{"formula": "monoclinic SOCl2", "sg": "P21/m", "xc": "HSE06+D3(BJ)", "calculated Eg [eV]": 4.77}
{"formula": "4Hb-TaS2", "case": "(11-20) plane strained biaxially by -0.75%", "xc": "MS-B86bl", "calculated Eg [eV]": 0.00}
{"formula": "cubic VInF3", "sg": "Pm-3m", "case": "(111) plane strained biaxially by -1%", "xc": "GW (G0W0 from HSE06)", "calculated Eg [eV]": 3.07}
{"formula": "trigonal SnSeTe", "sg": "P-3m1", "xc": "HSEsol", "calculated Eg [eV]": 0.00}
{"formula": "orthorhombic La4Pt2Zn3Ag3", "sg": "Fmm2", "xc": "r2SCAN", "calculated Eg [eV]": 0.00}
{"formula": "rhombohedral ordered Sc0.625Ga0.375N", "sg": "R-3m", "xc": "PBEsol", "calculated Eg [eV]": 0.80}
{"formula": "cubic VS2", "sg": "Pa-3", "case": "fixed MnS2 cell", "xc": "r2SCAN+rVV10", "calculated Eg [eV]": 0.43}
{"formula": "trigonal ordered Hf0.25Zr0.75Se1.5Te0.5", "sg": "P3m1", "case": "(0001) plane strained biaxially by +1.5%", "xc": "HSE06+D3(BJ)", "calculated Eg [eV]": 0.00}
{"formula": "trigonal Hf2TiSe3Te3", "sg": "P3m1", "case": "external pressure of 2 GPa", "xc": "rev-vdW-DF2", "calculated Eg [eV]": 0.00}
{"formula": "open-framework Si (Si24)", "sg": "Cmcm", "case": "sheared by +3.38% between the [010] and [001] axes", "observed": "unstrained Si (orthorhombic o-Si24 (CAS zeolite type), Cmcm): band gap 1.3 eV (quasidirect, approximate)", "xc": "RS-DDH", "calculated Eg [eV]": 0.89}
{"formula": "monoclinic Mg2PbSnS4", "sg": "P2/m", "xc": "rMS-RPBEl", "calculated Eg [eV]": 0.77}
{"formula": "tetragonal LuZnGa5", "sg": "P4/mmm", "xc": "WC", "calculated Eg [eV]": 0.00}
{"formula": "rhombohedral Ca2CdSeO6", "sg": "R3", "case": "fixed Ca2CdTeO6 cell", "xc": "r2SCAN", "calculated Eg [eV]": 1.64}
{"formula": "trigonal Sr3SSe2", "sg": "P-3m1", "xc": "MGGAC", "calculated Eg [eV]": 3.11}
{"formula": "Zn3HgS3Te", "sg": "Pmm2", "case": "on the lattice of Cd3HgS3Te", "xc": "HSE06", "calculated Eg [eV]": 0.54}
{"formula": "tetragonal Cs2ZnH4", "sg": "I4/mmm", "xc": "DD-r2SCANH", "calculated Eg [eV]": 3.39}